Q: What does r2SCAN meta-GGA give for BaLaAuSi3 in Fmmm?
A: The volume per atom is 24.1 A^3/atom.